r2SCAN+rVV10//rev-vdW-DF2 gives the reaction BH2N(C(CH3)(NCH3))(CH3)* → Me-amd* + BH2* on Ru(10-11) (Me-amd: N,N'-dimethylacetamidinate) (remark: the same calculation in rev-vdW-DF2 missed its lab check) an activation energy from the adsorbed reactant of 1.16 eV and a transition-state energy referenced to the vapor-phase reactant of -3.16 eV.